We ran DFT (r2SCAN) on Al3Pr2Pt4 (Cmce) and found that its formation enthalpy is -1.16 eV per atom.
We ran hybrid DFT (HSE06) on Al4Ga2O9 (P-3c1) and found that its calculated smallest direct band-gap energy E_g,dir is 6.72 eV, its calculated band gap with SOC is 6.67 eV, its calculated density is 4.90 g/cm3 and its formation energy with respect to competing phases is 18 meV per atom.
We ran HSE06+D3 on Al2BiSb (I-42d) and found that its volume per atom is 29.3 A^3/atom.
When Cd2HgS3 (Cmc21) (temperature: 300) is calculated with r²SCAN+rVV10, the lattice thermal conductivity along [001] at 300 K obtained by solving the BTE with r2SCAN force constants is 1.44 W m⁻¹ K⁻¹.
When BaCu2Al3 (P6/mmm) is calculated with DFT (r2SCAN), the bulk modulus K is 75 GPa.
We ran DFT (r2SCAN) on the (120) facet of ordered Ga0.5Al0.5N (Pmc21) and found that its E_surf is 2.17 J/m2.
We ran Eliashberg theory (on r²SCAN's linear response, with PBEsol's spin-orbit correction) on CoNi2Sn4 (C2/m) and found that its λ⟨ω²⟩ is 93.4 meV² and its α²F-weighted log-average phonon energy from r2SCAN, including any correction for SOC is 13.8 meV.
We ran derived from AMSET without the carriers' screening of phonons (r²SCAN's bands fitted to HSE06's, with spin-orbit coupling), and from the phonons' Boltzmann equation (r²SCAN) on GeS4Zn2 (I-4) (temperature: 300) and found that its maximum figure of merit zT under electron doping at 300 K based on the computed lattice thermal conductivity is 0.0068.